DFT results

[an optimally tuned hybrid (PBE-based)] BaCu2Se2 (Pnma): tuned SR EXX fraction = 31.9 %, spread of the Wannier function used for tuning = 2.78 Å²
[HSE06] orthorhombic perovskite lanthanum orthochromite: magnetic moment = 0.00 μ_B/atom
[r2SCAN+D4] orthorhombic ScSe2S (Cmcm, No. 63): crystal density = 4.85 g/cm3, formation energy ΔE_cp relative to the most competing phases = 104 meV atom⁻¹, total DOS at the Fermi energy = 0.14 per eV per atom
[r2SCAN] trigonal ordered Ge0.5Si0.5O2 (P3121, No. 152): elongation of the equilibrium crystal shape = 1, flatness of the Wulff polyhedron = 1.1, average surface energy of the equilibrium crystal shape = 1.02 J m⁻², energy of formation for a particle 5 nanometres in size = -2.255 eV per atom
[r2SCAN] orthorhombic Pt4Sc5Ge6 (Immm, No. 71): incompressibility = 131 GPa
[r2SCAN] orthorhombic SnPd3Ba (Imma, No. 74), (100) surface: H adsorption energy (r2SCAN) = -0.99 eV
[the study of a defect (r2SCAN, against HSE06's band edges, with one trapped carrier's self-interaction removed)] cubic stannic sulfide (SnS2) (Fd-3m, No. 227), Ga_Sn defect: E_f(defect) at E_F = (E_V + E_C)/2 for the most favorable chemical potentials = 1.19 eV
[HSE06] Cu3GeP7 (P21/m): N_v*K* for holes (HSE06) = 2.2, HSE06 hole effective mass along the lightest direction = 0.31 m_0, largest eigenvalue of the HSE06 hole effective mass tensor = 0.84 m_0, minimum vertical separation between the two highest valence bands near the VBM (HSE06) = 0.22 eV, assured HSE06 complexity factor for holes = 2.2, assured hole density-of-states effective mass (HSE06) = 0.89 m_0
[r2SCAN] Fe3Al2Si4 (Cmcm), (114) surface, no spin: surface energy = 2.01 J m⁻²
[r2SCAN+rVV10] rhombohedral Pd20Sb7 (R-3, No. 148): crystal density = 11.21 g/cm3, formation energy ΔE_cp relative to the most competing phases = -7 meV atom⁻¹, atomization energy per atom = 4.47 eV per atom, total DOS at the Fermi energy = 0.34 per eV per atom [experiment: density 11.3 g/cm³ (rhombohedral, X-ray diffraction)]
[the study of a defect (r2SCAN+rVV10, against HSE06's band edges)] B1 lead monosulfide, H_i defect: E_f(defect) at E_F = (E_V + E_C)/2 for the most favorable chemical potentials = 1.57 eV
[RPBE] tetragonal Al3Ru4Ti (I4/mmm, No. 139): energy of hydrogen adsorption with the revised Perdew–Burke–Ernzerhof (RPBE) functional = -0.76 eV
[r2SCAN] In3AlN4 (Cm), interstitial Fe (remark: may include the filling of a band, with the framework broken): binding energy of a single interstitial Fe atom = -3.43 eV
[r2SCAN] orthorhombic Ta8B11 (Imm2, No. 44): crystal density = 13.21 g/cm3, formation energy ΔE_cp relative to the most competing phases = 18 meV atom⁻¹, atomization energy per atom = 7.74 eV per atom, total DOS at the Fermi energy = 0.23 per eV per atom
[r2SCAN] cubic HgAu (Pm-3m, No. 221): crystal density = 16.81 g/cm3, formation energy ΔE_cp relative to the most competing phases = 138 meV atom⁻¹, atomization energy per atom = 1.83 eV per atom, total DOS at the Fermi energy = 0.35 per eV per atom
[r2SCAN+U] monoclinic Mo3Zn2Rb2O12 (P21/c, No. 14): incompressibility = 40 GPa